{"formula": "monoclinic SiTe₂", "sg": "#15", "case": "Siᵢ× center, tellurium-rich, 36 atoms/cell", "xc": "PET-OMat-S (machine-learned potential)", "remark": "doubtful: it includes the strain energy of another functional's geometry", "formation energy [eV]": 1.41}
{"formula": "tr6-CaSi₂", "case": "(112̄0)-oriented surface, 3.9 Å thick", "xc": "MACE-MPA-0 (machine-learned potential)", "surface energy [J/m2]": 0.80}
{"formula": "orthorhombic Ta₁₀Ge₅Si", "sg": "#22", "case": "V_Ge× center (10-fold site), 32-atom supercell, elemental reference states", "xc": "r2SCAN-L", "remark": "doubtful: it includes the strain energy of another functional's geometry", "formation energy [eV]": 3.36}
{"formula": "rhombohedral Hf₂AlN", "sg": "#166", "case": "(112̄0)-oriented surface, 4.7 Å thick", "xc": "SOGGA", "density of states within about 0.2 eV of the Fermi level [states/eV per atom]": 0.488}
{"formula": "trigonal ScAl₅N₆", "sg": "#157", "case": "(101̄0)-oriented surface, 14.3 Å thick", "xc": "r2SCAN+D3(BJ)", "electron affinity [eV]": 2.54}
{"formula": "monoclinic Ba₂AlTe₄", "sg": "#11", "case": "Br_Te center (site 1 of 3), 1 out of 16", "xc": "DFT-r2SCAN", "remark": "doubtful", "density of states within about 0.4 eV of the Fermi level [states/eV per atom]": 0.120}
{"formula": "cubic HfB₁₂", "sg": "#225", "case": "(001)-oriented surface, 7.3 Å thick", "xc": "PET-OMAD-S (machine-learned potential)", "surface energy [J/m2]": 3.52}
{"formula": "tetragonal BaIn₂Po₄", "sg": "#97", "xc": "DFT-PBEsol", "shear modulus (Hill average) [GPa]": 13.19, "Young's modulus (Hill average) [GPa]": 33.32, "elastic constant C11 [GPa]": 33.46, "elastic constant C12 [GPa]": 16.62, "elastic constant C13 [GPa]": 15.99, "elastic constant C33 [GPa]": 49.32}
{"formula": "MgY2HfO6", "sg": "P21/c", "case": "(010) surface, 11.3 Å film", "xc": "HISS", "calculated smallest direct gap [eV]": 5.380}
{"formula": "orthorhombic VRh₅", "sg": "#65", "case": "(010)-oriented surface, 16.9 Å thick", "xc": "DFT-HSE06", "density of states within about 0.2 eV of the Fermi level [states/eV per atom]": 0.645}
{"formula": "hexagonal YGaO3", "sg": "P63cm", "case": "Sn substituting for Ga, 1 in 6", "xc": "DFT-HSE06", "calculated widest gap near the Fermi level [eV]": 3.496, "calculated gap between filled and empty levels [eV]": 0.000}
{"formula": "monoclinic B₅N₃As₂", "sg": "#8", "case": "Si_As center (site 1 of 2), 1 out of 6", "xc": "DFT-PBEsol", "substitution energy [eV]": -0.83}
{"formula": "triclinic Ba₄Mg₂AsO₅", "sg": "#1", "case": "dopant pair: middle", "xc": "DFT (LDA)", "remark": "doubtful: it includes the strain energy of another functional's geometry", "interaction energy of the pair (negative for attraction) [eV]": -2.426}
{"formula": "orthorhombic ZnTiO₃", "sg": "#36", "xc": "rigid-ion Morse (force field)", "remark": "doubtful: it relaxed to a cell whose proportions differ from the given one's by over 8%", "bulk modulus [GPa]": 180}
{"formula": "orthorhombic Ag₂MnSbSe₄", "sg": "#31", "xc": "DFT (LDA)", "remark": "doubtful: it includes the strain energy of another functional's geometry", "formation energy [eV/atom]": 0.05}
{"formula": "cubic HfPdAgAl", "sg": "#216", "case": "(110)-oriented surface, 13.6 Å thick", "xc": "DFT-HSE06", "calculated band gap [eV]": 0.00}